a Sn5As4P(100) slab (I4/mmm) (film thickness 8.0 Å) was studied in LDA, where its work function Φ equals 5.06 eV.
A (100) film of SrB2C2 (film thickness ca. 8 Å, Miller indices {110} in the underlying tetragonal lattice, Al substitution at the outermost B positions) was studied in r2SCAN, where its work function Φ equals 4.14 eV.
Within PBEsol, the (100) surface of AgCu9 (Cmmm) (3.6 Å film) is found to have a work function Φ of 4.75 eV.
The (110) surface of RuPt (P4/nmm) (7.6 Å film) was studied in HSEsol, where its work function Φ equals 5.44 eV.
Experiment gives SiC (4H, P63mc) a work function of 4.5 eV. Within vdW-DF3-opt2, a SiC(010) slab (Amm2) (film thickness 6.3 Å) is found to have a work function Φ of 4.66 eV.
Within r²SCAN+rVV10, the (100) surface of Rh2PdSn (I4/mmm) (4.1 Å film) is found to have a work function Φ of 4.88 eV.
A (001) film of Ta4Au (about 11 Å thick ({110} on the underlying cubic axes)) was studied in PBEsol, where its work function Φ equals 4.84 eV.
Within HSE03, an In2ZnPdPt2Hf3(010) slab (Amm2) (film thickness 12.9 Å) is found to have a work function Φ of 4.28 eV.
Within LDA, a VGeSb(100) slab (P4/nmm) (film thickness 9.0 Å) is found to have a work function Φ of 4.69 eV.
The (100) surface of Ir8Rh (I4/mmm) (8.1 Å film) was studied in PBEsol, where its work function Φ equals 5.05 eV.
Within r2SCAN, a Ga2Zn2Pt2Mg(11-20) slab (R-3m) (film thickness 8.6 Å) is found to have a work function Φ of 4.52 eV.
Within AM05, a (100) film of Ti6RuFe (about 11 Å thick ({110} on the underlying tetragonal axes), with Co for the outermost Fe) is found to have a work function Φ of 3.50 eV.
A (10-10) film of Ca3IrAl3Si2 (about 12 Å thick (on the ordered crystal's own axes), with Ba for the outermost Ca) was studied in v2-sregTM, where its work function Φ equals 2.17 eV.
The (010) surface of CrIrNi (P21/m) (10.4 Å film) was studied in r2SCAN, where its work function Φ equals 5.24 eV.
a Zn4CuIr3(100) slab (I4/mmm) (film thickness 10.5 Å) was studied in r2SCAN, where its work function Φ equals 5.00 eV.
Within LDA, a (110) film of Rh4Cr (~13 Å thick ({210} of the parent cubic lattice), outermost Rh replaced by Ir) (remark: doubtful) is found to have a work function Φ of 5.16 eV.
Within HSE06, the (110) surface of CaY5Ru4 (P4/mmm) (9.6 Å film) is found to have a work function Φ of 3.29 eV.
Within r2SCAN, a Sn6In2CuAu3(10-10) slab (P-3m1) (film thickness 11.4 Å) is found to have a work function Φ of 4.27 eV.
Within LDA, a Cu2Ag7(100) slab (C2/m) (film thickness 8.6 Å) is found to have a work function Φ of 4.68 eV.
a Pd4RhY5(110) slab (P4/mmm) (film thickness 7.3 Å) was studied in PBEsol, where its work function Φ equals 3.47 eV.
Within PBEsol, a W3V2Ta(101) slab (P4/mmm) (film thickness 11.8 Å) is found to have a work function Φ of 4.04 eV.
Within WC, a (110) film of Ru2TiSi (thickness: approx. 15 Å) is found to have a work function Φ of 4.21 eV.
Within LDA, the (001) surface of Ti2VCN2 (I4/mmm) (12.7 Å film) is found to have a work function Φ of 3.53 eV.
a NiB4(11-20) slab (R-3m) (film thickness 10.1 Å) was studied in PBEsol, where its work function Φ equals 5.22 eV.